calcium manganese pyrophosphate (P-1, #2), point defect N_O (site 7 of 7), 1 in 28 by PBEsol => lattice constant a 6.604 Å, lattice constant b 6.529 Å, lattice constant c 6.559 Å, mean distance from the doped site to its nearest neighbour 1.589 Å, change in volume per atom -0.899 %
MgZnO<sub>2</sub> (I-42d), Li<sub>Zn</sub> center, under +0.75% of biaxial strain in the (001) plane, 12.5% Li by PBEsol => lattice constant a 4.576 Å, lattice constant c 9.026 Å, mean distance from the doped site to its 4 nearest neighbours 1.991 Å, change in volume per atom -0.496 %
InSiTe<sub>3</sub> (P-31m), Sr<sub>In</sub> center, 12.5% Sr by r2SCAN+D3(BJ) => lattice constant a 7.101 Å, lattice constant c 7.299 Å, mean distance from the doped site to its 6 nearest neighbours 3.239 Å, change in volume per atom 1.742 %
SrBeSbH (P3m1) by HSE06 => lattice constant a 4.223 Å, lattice constant c 4.921 Å, density 4.795 g/cm³, mean distance to the nearest neighbour 1.980 Å, shortest distance between two atoms 1.458 Å
chalcopyrite CuBSe2 (I-42d), Ti substituting for Cu, 1 in 8 by r2SCAN => lattice constant a 5.348 Å, lattice constant c 9.629 Å, mean distance from the doped site to its 4 nearest neighbours 2.487 Å, change in volume per atom 1.751 %
TiCu<sub>3</sub>O<sub>4</sub> (Cm), Zn<sub>Cu</sub> center (3-fold site), 1 in 9 by r2SCAN => lattice constant a 11.69 Å, lattice constant b 2.973 Å, lattice constant c 7.215 Å, mean distance from the doped site to its 3 nearest neighbours 1.913 Å, change in volume per atom 0.106 %
Y<sub>2</sub>AuAg<sub>3</sub> (P4mm), Sr<sub>Y</sub> center (next to 6 Ag and 4 Au), 1 in 8 by r2SCAN => lattice constant a 3.751 Å, lattice constant c 9.172 Å, mean distance from the doped site to its 10 nearest neighbours 3.142 Å, change in volume per atom 1.861 %
CdZn6Se3Te4 (R3m) by HSE06 => lattice constant a 4.251 Å, lattice constant c 73.19 Å
Sr<sub>2</sub>V<sub>2</sub>O<sub>7</sub> (C2/m), Ti<sub>V</sub> center, 1 in 6 by HSE06 => lattice constant a 7.644 Å, lattice constant b 9.637 Å, lattice constant c 5.091 Å, mean distance from the doped site to its 4 nearest neighbours 1.803 Å, change in volume per atom 1.294 %
Ba<sub>2</sub>AgAuSb<sub>2</sub> (P-6m2), Si<sub>Sb</sub> center (next to 3 Ag), 1 in 8 by r2SCAN => lattice constant a 4.769 Å, lattice constant c 9.502 Å, mean distance from the doped site to its 3 nearest neighbours 2.544 Å, change in volume per atom -1.150 %
Mg<sub>2</sub>Si (Fm-3m), Zr<sub>Mg</sub> center, 1 in 32 by r2SCAN => lattice constant a 6.342 Å, change in volume per atom 0.183 %
MnCoNi<sub>2</sub> (P4/mmm), Ti<sub>Mn</sub> center, 1 in 8 by r2SCAN (remark: doubtful) => lattice constant a 3.613 Å, lattice constant c 3.500 Å, mean distance from the doped site to its 12 nearest neighbours 2.536 Å, change in volume per atom 0.140 %